According to RPBE ΔSCF on r2SCAN+rVV10 geometries, an F atom (bonded to 3 Ta of the surface; one of 3 alike) of reacted ClF3 (split into Cl (on Ta) and 3 × F (on Ta)) on bare Ta(110) (coverage 0.81 per nm²) (remark: its lab check passed, but had no case like this; other products may be lower) has a F 1s BE (vs. EF, one-point calibration to experiment) of 685.40 eV.

At the DFT-r2SCAN level, a Ga atom (bonded to 4 O; 2.48 Å from the defect) at interstitial H (charge -1; as a hydroxyl; nearest metals Ga at 2.5 Å, Ga at 2.6 Å, Ga at 2.6 Å, In at 2.8 Å and In at 2.8 Å) in amorphous In-Ga-Zn oxide (In:Ga:Zn = 3:2:1) (remark: not checked against measurements; a learned potential made the glass; it may ionize in a larger cell; metals trap two of the electrons, and in HSE06 such forms are almost never as stable as charge +1; includes a lasting rearrangement of the glass; without the cell's charged background, about 0.2 eV higher per unit of positive charge; with the core hole its sign may differ) shows an initial-state Ga 1s core-level shift (CLS) from the mean Ga binding energy in the defect-free film of 0.28 eV and an initial-state ΔBE(Ga 1s) vs. the same atom without the defect of 0.07 eV.

According to HSE06 ΔSCF, an O atom (bonded to 3 Si at 1.75 to 1.87 Å; 1.7 Å from the defect's centre; 4.4 Å into the amorphous SiO2 from the interface) at an O vacancy (charge +2; 5.7 Å into the amorphous SiO2 from the interface) in a stack of orthorhombic Hf0.5Zr0.5O2(100) film on an amorphous SiO2 substrate (remark: atoms' shifts narrowly missed their lab check; one small model of the interface; the alloy is an ordered stand-in; includes a wider rearrangement of the stack) has an O 1s core-level shift (CLS) referenced to the same atom in the defect-free cell of 2.74 eV.

At the one-shot HSE06 on r2SCAN+rVV10 orbitals and geometries level, a free-standing (110) film of 8 cation layers cut from monoclinic (P21/c) Hf0.5Zr0.5O2 (Hf and Zr in alternate planes, with 1 HCl taken up on each face per 38 Å² cell) (remark: not checked against measurements) shows a γ_surf (mean of both faces, relative to the crystal and free HCl at 0 K) of 0.50 J m⁻², a ΔE vs. bulk m-phase (P21/c) and free HCl at 0 K of 149.1 meV per cation, a relative energy of the parent bulk polymorph, referenced to bulk monoclinic P21/c of 0.1 meV per cation and a [E(slab + n HCl) − E(bare slab) − n E(HCl)]/n of -2.249 eV.

At the r2SCAN+rVV10 level, the reaction Si-O + HBr → Si-Br + H-O of one molecule with one Si-O bond in amorphous silicon oxycarbide with 9% C and no H (modelled as Si42C10O64) (at one 1.68 Å bond picked for a low transition state, with the attacked Si bonded to 3 O and 1 C, and the leaving O to 2 Si at an angle of 125° to the bond, at the transition state) (remark: the glass is a bond-switching model) shows an imaginary frequency (rest of the glass fixed) of 45 cm^-1, a distance between the attacked Si and the leaving O of 1.88 Å, an internuclear distance r between the attacked silicon and the bromine of the attacking molecule of 2.99 Å, a Br(molecule)–H(transferred) distance of 1.84 Å and a distance of the transferred hydrogen atom from the leaving oxygen atom of 1.08 Å.

At the DFT-r2SCAN level, an O atom (neighbours Zn at 1.90 Å (which has 2 O), Zn at 2.00 Å (4 O), Zn at 2.07 Å (4 O), In at 2.12 Å (5 O); 2.78 Å from the defect) at an O vacancy holding one H (charge 0; as H on metal; the missing O was bonded to 1 In and 3 Zn; nearest metals Zn at 2.0 Å, Zn at 2.3 Å, Zn at 2.3 Å, In at 2.4 Å and Zn at 2.7 Å) in amorphous InZnO_x (In/Zn = 1/2) (remark: not checked against measurements; a learned potential made the glass; it may ionize in a larger cell; this form is never the stable one in HSE06) shows a one-third of the trace of the ¹⁷O hyperfine tensor of -71.0 MHz, a smallest-magnitude principal value of the ¹⁷O hyperfine tensor of -57.0 MHz, a ¹⁷O hyperfine tensor eigenvalue of second-largest magnitude of -58.0 MHz and a principal ¹⁷O hyperfine coupling constant of largest magnitude of -99.0 MHz.

At the r2SCAN on r2SCAN+rVV10 geometries level, a surface Ta atom (bonded to 5 N, and to Zn and C of the adsorbate; 0.6 Å below the adsorbate-free surface's top heavy atom; one of 2 alike) beside intact adsorbed ZnEt2 on bare cubic TaN(100), distorted (coverage 0.65 per nm²) (remark: the thin slab distorts; the surface is metastable, as it has a lower form) shows a Bader effective charge of tantalum in the ground state of 1.71 e and a net Bader charge of the core-ionized tantalum atom, core-hole charge included of 1.20 e.

According to r2SCAN on HSE06 geometries, Ga on Si's site next to interstitial Mn in diamond cubic Si (Fd-3m) (charge 0, spin 2, about Cs symmetry, nucleus: Si with 4 Si at 2.36 to 2.42 Å and 1 Mn at 2.74 Å, 2.74 Å from the atom with the most spin) has an atomic spin population (Voronoi partitioning) of 0.024 electrons.

According to RPBE//rev-vdW-DF2, the reaction Si3H8* → SiH3SiH2* + SiH3* on Si-terminated IrSi(011) (axes b < a < c) precovered with 4.4 PF3 per nm² (1.57 nm² cell) (remark: not checked against measurements; the surface itself rearranges; a bond is so stretched that an adsorbate may be little more than its pieces; an adsorbed state may be short-lived) has a reaction energy at infinite separation of the adsorbed species of 1.28 eV.

According to DFT-r2SCAN, N on O's site in amorphous Ga-Zn oxide (Ga:Zn = 1:2) (at an O site originally bonded to Ga at 1.86 Å, Ga at 1.88 Å, Zn at 1.96 Å, Fermi level at the conduction band minimum, against ½N2 and ½O2) (remark: a learned potential made the glass; not checked against measurements, and a related check on crystals missed; a single hole may be bound too weakly; one site in one model) has a defect formation energy, q = 0 of 4.35 eV.

According to r2SCAN+rVV10, the band of the symmetric C-H stretch of CH2 bonded to C and Zn (one mode per cell) at the reacting site after the step ZnEt2 → ZnEt* + Et* on bare Mo(110) (1.1 nm² cell) (remark: not checked against measurements; the product may have lower forms) has an out-of-plane IR intensity per cell of 4.0 km/mol.

At the DFT-PBEsol level, an Au interstitial defect (Au_i) in CaF2 (Fm-3m) (in the lowest form on its migration path) (remark: not checked against measurements) shows an Ω_rel for q = +1 with EF at the valence-band maximum of 20.8 Å³ and an Ω_rel for q = +1 with EF at the conduction-band minimum of 31.6 Å³.